r2SCAN predicts that monoclinic Ba2AgP2O8 (C2/m) has a shear modulus of 24.3 GPa, a Young's modulus E of 64.4 GPa, a Poisson's ratio ν of 0.33, a density ρ of 4.38 g/cm³, a bulk modulus of 61.8 GPa and an elastic anisotropy index Aᵁ of 1.3.
r2SCAN predicts that Ba2Pd6SbTe (C2/m) has an absolute value of the nuclear quadrupole coupling constant of antimony of 75.5 MHz, a position of the highest-frequency peak in the antimony NQR spectrum of 22.0 MHz, an electric field gradient Vzz at Te of 17.1 ×10²¹ V/m² and an asymmetry parameter of the electric field gradient at Te of 0.65.
r2SCAN gives monoclinic BiAgPd3 (P21/m) a Pd–Ag nearest-neighbor distance of 2.81 Å and a Pd–Bi nearest-neighbor distance of 2.86 Å.
r2SCAN gives Ba2Mg4Zn3In (P-4m2) a logarithmic derivative of the magnetic moment with respect to volume of -0.39 and a bulk modulus of 33.4 GPa.
r2SCAN+rVV10 shifted to the HSE06 gap predicts that C18H20CuN6O14 (P-1) has a refractive index n at 38° from [010] (λ = 589 nm) of 1.54, a n(589 nm) at 44° from the a axis of 1.94 and a refractive index at 589 nm at 43° to the c axis of 2.25.
HSE06 gives monoclinic Cs3Ge2BO7 (C2/c) a calculated direct gap Eg^dir of 5.60 eV and a bandgap calculated with spin–orbit coupling (SOC) of 5.57 eV.
HSE06 predicts that Mg3Mn4O7 (Immm) has a maximum absolute site-projected moment within Mn spheres of 4.21 Bohr magnetons.
r2SCAN predicts that rhombohedral ZnCu8Mg3 (R3m) has a real permittivity ε′ at 633 nm of -14 and an imaginary part of the dielectric function at 633 nm of 10.